Calculated properties

clean W(110) vs. a-Si₃N₄ bearing 4.3 NH₂/nm² and 4.3 NH/nm², initial uptake of bis(ethylbenzene)molybdenum after the inhibitor aniline (100 Pa; a full layer wherever it stays), precursor at 10 Pa | transition-state theory on rev-vdW-DF2//r²SCAN+rVV10 (no better than guessing on published processes) (remark: this method missed its lab check on sticking probabilities; first steps on ideal surfaces, not a film's selectivity; one patch of a glass that a learned potential made; the slab has a lower form; this approach missed its lab check on selectivity; uptake on Si3N4 is rough; uptake on W(110) may be too high) | log10 of the uptake rate on W(110) over that on Si3N4 (150 °C) 19.3 | log10 of the uptake rate on W(110) over that on Si3N4 (250 °C) 16.9 | log10 of the uptake rate on W(110) over that on Si3N4 (350 °C) 15.1